Computed values

When gamma-In2S3 is calculated with derived from the RPA on formation and cohesion (on PBEsol's orbitals), the formation energy per S atom by the RPA is -1.11 eV.
When Zn2SnS4 [I-42m] is calculated with derived from the RPA on formation and cohesion (on PBEsol's orbitals), the formation energy per S atom by the RPA is -1.31 eV.
When AgCuS4 [P2/m] is calculated with derived from the RPA on formation and cohesion (on PBEsol's orbitals), the formation energy per S atom by the RPA is -0.09 eV.
We ran derived from the RPA on formation and cohesion (on PBEsol's orbitals) on MgBe2Nb2S6 [Pm] and found that its formation energy per S atom by the RPA is -2.46 eV.
We ran derived from the RPA on formation and cohesion (on PBEsol's orbitals) on ordered CuSe0.5S1.5 [Pm] and found that its formation energy per S atom by the RPA is -0.28 eV.
When Cu3AlS4 [P-43m] is calculated with derived from the RPA on formation and cohesion (on PBEsol's orbitals), the formation energy per S atom by the RPA is -1.17 eV.